Simulation summary

the first transition state in the aqueous cleavage of the Al-O bond of AlCl2(H2O)-OAl(OH)2(H2O) (a cluster model of Al2O3) by HF with H3O⁺, 3 further explicit waters, etchant at 1 mol/L, its parts already together, a path on which the metal first binds the new group; at this point: Al-F forms and H transfer
functional: B3LYP-D4/C-PCM
Al–O_LG distance (LG: leaving group): 1.793 Å
magnitude of the imaginary wavenumber: 162 cm⁻¹
d(Al–F) of the forming bond: 2.543 Å
angle of the bond being formed to the leaving-group bond: 79 deg

solid Fe(C8H12ISi)2 (C8H12ISi has SMILES C[Si](C)(C)[c-]1ccc(I)c1), molecular crystal, space group P21/c, 4 formula units per primitive cell
functional: rev-vdW-DF2
calculated density: 1.874 g/cm^3
cell edge length parallel to the unique axis: 9.165 Å

α-quartz O2Si (space group P3221), B interstitial (B_{i}), total magnetization (μB): 1 for q = 0, 0 for q = -1, metastable minimum for q = -1
functional: HSE06 hybrid DFT
remark: one charge is never the lowest (negative U)
(0/-) acceptor level above the valence band: 5.91 eV
(0/-) acceptor level below the conduction band: 1.91 eV

substitutional F at the O site in a-InGaZnO with In:Ga:Zn = 1:4:1, at an O site with original bond lengths of 1.81 and 1.91 Å (Ga–O) and 2.12 Å (In–O), EF at the CBM, relative to ½F2 and ½O2
functional: HSE06 hybrid DFT
remark: a learned potential made the glass; not checked against measurements; one site in one model
defect formation energy, q = +1: -1.01 eV